- Si migration along the Σ5 (210)[001] symmetric tilt grain boundary in fcc Al: DFT (r2SCAN) (remark: this method missed its lab check) migration barrier of the Si_Al–V_Al complex in the [001] direction 0.55 eV, migration barrier of the Si_Al–V_Al complex in the [1-20] direction 0.62 eV, Si interstitial/interstitialcy migration energy, [001] direction 0.59 eV, Si interstitial/interstitialcy migration energy, [1-20] direction 0.98 eV